{"compound": "U2Co2In", "space_group": "No. 127", "method": "r2SCAN", "calculated band gap [eV]": 0.00}